First-principles data

r²SCAN predicts that MgZnO2 (Pmc21) with W on 12.5% of the Zn sites (2.6×10²¹ cm⁻³) (ordered alloy, periodic array of neutral dopants, at the undoped r2SCAN lattice, site symmetry m, no spin-orbit coupling) (remark: not checked against measurements; the host is distorted throughout the cell; another form is close in energy, and other methods may prefer it; the valence band edge is ill-defined) has a computed center energy of the second-lowest majority-spin in-gap band relative to Ev of 2.68 eV, a computed lowest energy of the second-lowest majority-spin impurity band in the forbidden gap, measured from the valence-band maximum of 2.54 eV, a computed top of the second-lowest in-gap impurity band (majority spin) vs. VBM of 2.80 eV, an occupation fraction of the 2nd-lowest majority-spin gap-state band of 100 %, a share on W of the second-lowest majority-spin impurity band in the gap of 73 % and a neighbor-atom character around W of the second-lowest in-gap impurity band in the majority-spin channel of 15 %.

TASK on r2SCAN geometries predicts that 4H-SiC (P63mc) with V on 1.56% of the Si sites (7.6×10²⁰ cm⁻³) (periodic array of neutral dopants, site beside 4 C (quasi-cubic), at the undoped r2SCAN lattice, site symmetry m, no spin-orbit coupling) (remark: not checked against measurements; another form is close in energy, and other methods may prefer it) has a computed center energy of the second-lowest majority-spin in-gap band relative to Ev of 1.91 eV, a computed lowest energy of the second-lowest majority-spin impurity band in the forbidden gap, measured from the valence-band maximum of 1.88 eV, a computed top of the second-lowest in-gap impurity band (majority spin) vs. VBM of 1.94 eV, an occupation fraction of the 2nd-lowest majority-spin gap-state band of 0.0 %, a share on V of the second-lowest majority-spin impurity band in the gap of 85 % and a neighbor-atom character around V of the second-lowest in-gap impurity band in the majority-spin channel of 3 %.